Q: What does r2SCAN give for Hg2Zn2O2(SeO4)2·H2O (Pbcm)?
A: The minimum H–O interatomic distance is 0.99 Å, the minimum Se–O interatomic distance is 1.64 Å, the minimum Zn–O interatomic distance is 2.02 Å and the minimum Hg–O interatomic distance is 2.04 Å.

Q: What does r2SCAN give for WTi$_{4}$Ge$_{3}$ (I4/mcm)?
A: The nearest-neighbour Ge–Ge distance is 2.56 Å, the nearest-neighbour W–W distance is 2.56 Å, the minimum Ti–Ge interatomic distance is 2.63 Å and the minimum W–Ge interatomic distance is 2.63 Å.

Q: What does r2SCAN+rVV10 give for NpKS$_{2}$ (R-3m)?
A: The minimum Np–S interatomic distance is 2.84 Å and the minimum K–S interatomic distance is 3.20 Å.

Task: estimate the r2SCAN+rVV10 result for C18H10Br2Cl4N2 (P21/c).
Answer: minimum H–N interatomic distance 1.01 Å, minimum C–H interatomic distance 1.08 Å, nearest-neighbour C–C distance 1.38 Å, minimum C–N interatomic distance 1.39 Å, minimum C–Cl interatomic distance 1.72 Å and minimum C–Br interatomic distance 1.91 Å